Calculated properties

Crystal & Case & Theory & Remark & Result \\
\hline
bond scission of adsorbed NH$_2$NH that gives NHNH* and H* on ruthenium (10$\bar{1}$5) & - & rev-vdW-DF2 & not checked against measurements & reaction energy for separately adsorbed reactants and products -0.52 eV \\
Mo(110) (clean surface) & reaction Mo(MeCp)(CO)2(NO) → O* + C8H7MoNO2* (Mo(MeCp)(CO)2(NO) = dicarbonyl(methylcyclopentadienyl)(nitrosyl)molybdenum) at a full inhibitor layer of acetylacetone (enol) (bound by Hacac → C5H7O2* + ½ H2; 3.3 per nm²), 1.54 nm² cell & optB88-vdW//r2SCAN+rVV10 & not checked against measurements; a spectator ligand has slipped on or left its metal; the inhibitors move aside, over an unknown barrier & reaction energy from the separated reactants to the adsorbed products -0.92 eV \\
OH-terminated amorphous Ta$_2$O$_5$ (4.7 OH nm⁻²) & reaction Ru(tmm)(CO)3 → Ru(tmm)(CO)2* + CO (Ru(tmm)(CO)3 = tricarbonyl(trimethylenemethane)ruthenium) at a full inhibitor layer of acetic acid (bound by AcOH + OH* → C2H3O2* + H2O; 3.9 per nm²), 1.27 nm² cell & HSE06-D3(BJ)//r2SCAN+rVV10 & not checked against measurements; one patch of a glass that a learned potential made; the reference layer relaxed to a lower form; the slab has a lower form & reaction energy from the separated reactants to the adsorbed products 0.35 eV \\
the reaction CHCHO* → C2H2* + O* on Rh(111) & - & rev-vdW-DF2 & not checked against measurements & reaction energy for separately adsorbed reactants and products -0.29 eV \\
OH-terminated amorphous SiO$_2$ (4.1 OH nm⁻²) & reaction O-H* + Ru(chd)(CO)3 → O-Ru(CO)3(chd·H)* (Ru(chd)(CO)3 = tricarbonyl(1,3-cyclohexadiene)ruthenium) at a full inhibitor layer of bis(dimethylamino)dimethylsilane (bound by SiMe2(NMe2)2 + H* → SiC4H12N* + C2H7N; 2.1 per nm²), less one molecule per cell,, 1.45 nm² cell & ωB97M-V//r2SCAN+rVV10 & not checked against measurements; one patch of a glass that a learned potential made; the reference layer relaxed to a lower form; the slab has a lower form & reaction energy from the separated reactants to the adsorbed products -0.27 eV \\
reaction Ir(MeCp)(cod)* + O* → Ir(cod)* + cyclo[C(CH3)(O)CHCHCHCH]* on Ir(111) & cod: 1,5-cyclooctadiene & RPBE//rev-vdW-DF2 & this method puts whole depositions too far uphill & reaction energy for separately adsorbed reactants and products -1.72 eV \\
*CH$_2$CHCH → *CH$_2$CCH + *H on the Al/Rh-terminated RhAl(110) facet & - & rev-vdW-DF2 & not checked against measurements & reaction energy for separately adsorbed reactants and products -0.43 eV \\
Al(C$_2$H$_5$)Cl* → AlCl* + C$_2$H$_5$* on Al/Ir-terminated IrAl(110) & - & optB88-vdW//rev-vdW-DF2 & this method puts whole depositions too far uphill & reaction energy for separately adsorbed reactants and products -0.12 eV \\
hydroxylated α-Al2O3(0001), with 15.3 bridging OH per nm² & reaction O-H* + (O)2MoCl3* → (O)3MoCl2* + HCl (later ligand exchange; following O-H* + MoCl5 → O-MoCl4* + HCl and then O-H* + O-MoCl4* → (O)2MoCl3* + HCl; the grafted Mo is bonded to two O and one OH of the surface), 1.37 nm² cell & r2SCAN+rVV10 & not checked against measurements; the initial surface has a lower form & ΔE$_{rxn}$ (separated products) 0.84 eV; ΔE$_r$ to the adsorbed product state, prior to desorption 0.36 eV \\
transfer of HN(CH$_3$)$_2$ from adsorbed Ta(HN(CH$_3$)$_2$)(NH$_2$) onto the N-terminated ε-TaN(10$\bar{1}$1) surface to leave adsorbed Ta(NH$_2$) & - & rev-vdW-DF2 & this method puts whole depositions too far uphill & reaction energy for separately adsorbed reactants and products -0.23 eV \\
elementary step SiF$_2$* → SiF* + F* over the silicon-terminated (021) facet of C49-phase TiSi$_2$ (axis convention a < c < b) & - & r2SCAN+rVV10//rev-vdW-DF2 & not checked against measurements & reaction energy for separately adsorbed reactants and products -0.09 eV \\
a-Si$_3$N$_4$ with 4.3 NH$_2$/nm² and 4.3 NH/nm² & reaction N-H* + HfCp(NMe2)3 → N-Hf(C5H5)(NMe2)2* + HNMe2 (HfCp(NMe2)3 = (cyclopentadienyl)tris(dimethylamido)hafnium) at a full inhibitor layer of CF3COOH (bound by CF3COOH + NH2* → C2O2F3* + NH3; 3.4 per nm²), less one molecule per cell,, 1.16 nm² cell & rev-vdW-DF2//r2SCAN+rVV10 & not checked against measurements; its edge-sharing tetrahedra may be unusually reactive; one patch of a glass that a learned potential made; the slab has a lower form & reaction energy from the separated reactants to the adsorbed products 0.77 eV; reaction energy to the fully separated products, referenced to the separated reactants 0.12 eV \\
elementary step CH$_2$CHC(O)CHCCHC* + O* → CHCHC(O)CHCCHC* + OH* on Ni(111) & - & rev-vdW-DF2 & not checked against measurements & reaction energy for separately adsorbed reactants and products 0.31 eV \\
the reaction Al(N(CH3)2)Br* → Al(N(CH3)2)* + Br* on Al-terminated Al3Ta(110) & - & optB88-vdW//rev-vdW-DF2 & this method puts whole depositions too far uphill & reaction energy for separately adsorbed reactants and products 0.71 eV \\
N(CH$_3$)$_2$ group transfer from adsorbed Al(N(CH$_3$)$_2$)(C$_2$H$_5$)$_2$ to the Al-terminated Al$_3$Ti(110) surface leaving adsorbed Al(C$_2$H$_5$)$_2$ & - & optB88-vdW//rev-vdW-DF2 & this method puts whole depositions too far uphill & reaction energy for separately adsorbed reactants and products 0.09 eV \\
Si(100)-(2×1), with one H on each dimer atom & reaction MoO2Br2 → MoO2Br* + Br* (opening one of the surface's Si-Si bonds), 1.18 nm² cell & r2SCAN+rVV10 & not checked against measurements & reaction energy from the separated reactants to the adsorbed products 0.15 eV \\